Calculated properties

r2SCAN+rVV10//rev-vdW-DF2 gives an adlayer of atomic F on Hf/N-terminated HfN(100) (1.03 nm² cell) (remark: not checked against measurements; the surface itself rearranges; the program warned about an electronic state) an average formation energy per adsorbate at a coverage of 13.6 nm⁻², relative to gas-phase F2 of -4.97 eV and an average formation energy per adsorbate at a coverage of 15.6 nm⁻², relative to gas-phase F2 of -4.89 eV. optB88-vdW//rev-vdW-DF2 predicts that an adlayer of RuCp on Ru(10-15) (slab area 1.35 × 10⁻¹⁴ cm² per cell) (remark: not checked against measurements; a forced packing, past saturation) has an E_f per adsorbate at 5.2 nm⁻² (average, referenced to Ru(s), CH4(g) and H2(g)) of 5.44 eV. RPBE//rev-vdW-DF2 gives an adlayer of MeCp on Al/Sc-terminated Al3Sc(111) (slab area 1.16 × 10⁻¹⁴ cm² per cell) (remark: not checked against measurements; the surface itself rearranges) a ΔEf per adsorbate at 3.4 nm^-2 vs. CH4(g) and H2(g), mean of 7.43 eV. r2SCAN+rVV10//rev-vdW-DF2 gives a Cp overlayer on the mixed Co/Si-terminated (110) face of CoSi2 (slab area 1.21 × 10⁻¹⁴ cm² per cell) (remark: not checked against measurements; a forced packing, past saturation) a ΔEf per adsorbate at 4.9 nm^-2 vs. CH4(g) and H2(g), mean of 6.98 eV. rev-vdW-DF2 predicts that SiCl adlayer on the Rh(111) surface (slab area 1.01 × 10⁻¹⁴ cm² per cell) has an integral formation energy per adsorbate at 7.9 nm⁻² coverage, vs. SiH4(g), HCl(g) and H2(g) of -2.87 eV, an integral formation energy per adsorbate at 8.9 nm⁻² coverage, vs. SiH4(g), HCl(g) and H2(g) of -2.71 eV and an integral formation energy per adsorbate at 9.9 nm⁻² coverage, vs. SiH4(g), HCl(g) and H2(g) of -2.45 eV. RPBE//rev-vdW-DF2 predicts that the SiCl(ads) layer on ZrSi2(021) (Si-term., c < a < b) (slab area 0.92 × 10⁻¹⁴ cm² per cell) (remark: not checked against measurements) has an integral formation energy per adsorbate at 8.7 nm⁻² coverage, vs. SiH4(g), HCl(g) and H2(g) of -0.47 eV and an integral formation energy per adsorbate at 9.8 nm⁻² coverage, vs. SiH4(g), HCl(g) and H2(g) of -0.37 eV. r2SCAN+rVV10//rev-vdW-DF2 predicts that an adsorbed CN layer on the Si-terminated (210) surface of TiSi (lattice constants b < c < a) (slab area 0.97 × 10⁻¹⁴ cm² per cell) (remark: not checked against measurements) has an integral formation energy per adsorbate at 1.0 nm⁻² coverage, vs. CH4(g), NH3(g) and H2(g) of 2.29 eV, an integral formation energy per adsorbate at 2.1 nm⁻² coverage, vs. CH4(g), NH3(g) and H2(g) of 2.37 eV, an integral formation energy per adsorbate at 3.1 nm⁻² coverage, vs. CH4(g), NH3(g) and H2(g) of 2.52 eV, an integral formation energy per adsorbate at 4.1 nm⁻² coverage, vs. CH4(g), NH3(g) and H2(g) of 2.60 eV, an integral formation energy per adsorbate at 6.2 nm⁻² coverage, vs. CH4(g), NH3(g) and H2(g) of 2.77 eV and an integral formation energy per adsorbate at 8.2 nm⁻² coverage, vs. CH4(g), NH3(g) and H2(g) of 2.93 eV. r2SCAN+rVV10//rev-vdW-DF2 predicts that Ti-covered TiN(100) surface with N/Ti termination (atomic Ti adlayer) (slab area 1.07 × 10⁻¹⁴ cm² per cell) (remark: not checked against measurements; may include the slab's own magnetism) has an E_f per adsorbate at 11.2 nm⁻² (average, referenced to bulk Ti) of 0.02 eV and an E_f per adsorbate at 14.0 nm⁻² (average, referenced to bulk Ti) of 0.17 eV. r2SCAN+rVV10//rev-vdW-DF2 gives an adlayer of Cp on Al-terminated γ-TiAl(110) (slab area 1.37 × 10⁻¹⁴ cm² per cell) (remark: not checked against measurements; the surface itself rearranges; the slab's lower magnetic state isn't used) a ΔEf per adsorbate at 5.1 nm^-2 vs. CH4(g) and H2(g), mean of 6.71 eV. RPBE//rev-vdW-DF2 predicts that CH3O adlayer/C49-TiSi2(021) (Si-terminated, a < c < b) (slab area 1.36 × 10⁻¹⁴ cm² per cell) (remark: not checked against measurements; the surface itself rearranges; at best metastable in rev-vdW-DF2; may be far too high, as forms that rebuild the surface were set aside) has an integral formation energy per adsorbate at 11.1 nm⁻² coverage, vs. CH4(g), H2O(g) and H2(g) of 1.27 eV and an integral formation energy per adsorbate at 13.3 nm⁻² coverage, vs. CH4(g), H2O(g) and H2(g) of 1.81 eV. rev-vdW-DF2 gives O overlayer of adatoms on Si-terminated Mo3Si(110) (slab area 1.35 × 10⁻¹⁴ cm² per cell) (remark: not checked against measurements) an average formation energy per adsorbate at a coverage of 0.7 nm⁻², relative to gas-phase O2 of -3.09 eV. r2SCAN+rVV10//rev-vdW-DF2 predicts that the N(CH3)2(ads) layer on TaN(10-11) (ε phase, N-term.) (slab area 1.12 × 10⁻¹⁴ cm² per cell) (remark: not checked against measurements; a forced packing, past saturation) has an integral formation energy per adsorbate at 6.3 nm⁻² coverage, vs. CH4(g), NH3(g) and H2(g) of 1.15 eV and an integral formation energy per adsorbate at 7.1 nm⁻² coverage, vs. CH4(g), NH3(g) and H2(g) of 1.63 eV.